Calculated properties

ZrTiCu [I4mm]; LDA; volume 16.3 A^3/atom
In4NAs2P [P3m1]; r²SCAN; lowest Γ-point phonon frequency excluding acoustic modes (imaginary reported as negative) 34.78 cm^-1
GaIn3Se3S [Cm], uniaxial strain ε = +0.5% along [001]; r2SCAN+D3(BJ); strain-induced change in total energy 0.148 meV/atom; σ (uniaxial, tension positive) 0.346 GPa
As [P-3m1]; HSE06+D3(BJ); D(E) averaged from about 0.4 eV below to about 0.4 eV above E_F 0.125 states/eV per atom; maximum zone-centre vibrational frequency of the computational cell 308.4 cm^-1
AlWB MAB phase; GGA-PBEsol; electron-phonon coupling strength λ 0.256; 300 K electron mean free path 12.11 nm
Mo2RhCo [Pmmm]; r²SCAN; volume 13.6 A^3/atom
ZrHf3CN3 [Pm-3m], (110) plane strained biaxially by +0.8%; LDA; calculated band gap E_g 0.00 eV
Au3Hf2Mg [P4/mmm], at 5 gigapascals; HSE; volume 18.2 A^3/atom
SrPdAl3 [I4mm], +1.12% shear strain between [001] and [110]; HISS; lowest Γ-point phonon frequency excluding acoustic modes (imaginary reported as negative) 107.4 cm^-1
ZnMg2C3N6 [C2/m], at 16 gigapascals; LDA; volume 9.1 A^3/atom
TiMgN2 [Pmmn]; GGA-PBEsol; density 3.517 g/cc; average distance from each atom to its closest neighbor 1.926 Å; length of lattice vector a 3.347 Å; b lattice parameter 3.823 Å; cell length c 7.393 Å; mean radius of the first coordination shell around the magnesium site 2.045 Å
PdB [Cmcm]; HSE; D(E) averaged from about 0.2 eV below to about 0.2 eV above E_F 0.256 states/eV per atom; mean Fermi speed 7.703 10⁵ m/s
CsNaPdH2 [I4mm], +1.5% biaxial strain in the (001) plane, other dimensions held; r2SCAN+D3(BJ)-ATM (remark: doubtful); relative permittivity ε_r (electronic contribution, averaged over directions) 6.499; n_∞ (orientational average) 2.549
In3AsS3 [Cm]; GGA-PBEsol; lowest Γ-point phonon frequency excluding acoustic modes (imaginary reported as negative) 26.82 cm^-1
ZnHgMg2Te4 [P-4m2]; BEEF-vdW; calculated minimum vertical band gap 0.909 eV
YIn2AlN4 [Pm]; GGA-PBEsol (remark: without LO-TO splitting); highest Γ-point phonon frequency 681 cm^-1
SnHfS4 [I-4]; PET-MAD-S 1.6+D3(BJ) (machine-learned potential); volume 27.5 A^3/atom
RuCrZrTa [P4mm], same cell size and shape as TaNbCrRu; AM05+SOC; net magnetization 0.10 μB per atom
Rh2IrHf [P4/mmm]; GGA-PBEsol; bulk resistivity × MFP, basal plane 8.036 10⁻¹⁶ Ω m²; (ρλ)_c 6.640 10⁻¹⁶ Ω m²; isotropic Poisson ratio (VRH) 0.269; longitudinal wave velocity of the polycrystalline aggregate 5.349 km/s; aggregate shear-wave velocity V_S 3.007 km/s; elastic-constant Debye temperature T_D 405.1 K
InSb3STe3Se2 [Cm]; r2SCAN+D3(BJ); mean interatomic distance between tellurium and its 3 nearest neighbouring atoms 2.949 Å; mean interatomic distance between selenium and its 3 nearest neighbouring atoms 2.822 Å
Zn2MgO3 [P3m1]; vdW-DF; volume 12.8 A^3/atom
Zn2SrBaSi2 [P-3m1]; GGA-PBEsol; lowest Γ-point phonon frequency excluding acoustic modes (imaginary reported as negative) 77.09 cm^-1
NbAg2LiSeS3 [Cm]; PET-OMat-S (machine-learned potential); compression modulus 18 GPa
SnRhAgS4 [Imma]; GGA-PBEsol; compression modulus 90 GPa
VTaGe [P4/nmm]; optB88-vdW; D(E) averaged from about 0.4 eV below to about 0.4 eV above E_F 0.618 states/eV per atom
Al4LaY [F-43m]; GGA-PBEsol; D(E) averaged from about 0.2 eV below to about 0.2 eV above E_F 0.705 states/eV per atom
Al4PAs3 [Amm2]; GFN1-xTB (tight binding) (remark: without LO-TO splitting); highest Γ-point phonon frequency 392 cm^-1
RuBa2BO6 [Fm-3m]; rSCAN (remark: not the ground state); largest atomic spin magnetic moment 1.799 μ_B
GaAgMgSe3 [Cm]; GW (G₀W₀@HSE06); calculated minimum vertical band gap 1.776 eV
AuBaO2 [C2/m]; r²SCAN; volume 18.1 A^3/atom
TlY2CsSe4 [P-6m2], uniaxial [0001] strain of +1%, laterally clamped; PET-MAD-S 1.6 (machine-learned potential); strain-induced change in total energy 0.668 meV/atom; σ (uniaxial, tension positive) 0.683 GPa
PtRu [P4/mmm]; GGA-PBEsol; D(E) averaged from about 0.4 eV below to about 0.4 eV above E_F 1.307 states/eV per atom; Voigt–Reuss–Hill shear modulus 172.5 GPa; Young's modulus E in the Hill approximation 438.7 GPa; maximum zone-centre vibrational frequency of the computational cell 212.6 cm^-1; isotropic Poisson ratio (VRH) 0.272; longitudinal wave velocity of the polycrystalline aggregate 5.622 km/s